Simulation summary

When an osmium dopant on a gallium site in InGaZnO$_{4}$ (indium gallium zinc oxide) (space group P2/m) (Ga and Zn ordered in rows, charge +2, spin 1/2, about Cs symmetry, nucleus: Zn with 4 O at 1.92 to 2.05 Å, 3.26 Å from the atom with the most spin, mean of 2 alike) is calculated with PBEsol on HSE06 geometries (remark: the isotropic part lacks core polarization), the a$_{iso}$(⁶⁷Zn) is 11.5 MHz and the axial hyperfine parameter b(⁶⁷Zn) (where A∥ = a + 2b) is 0.46 MHz.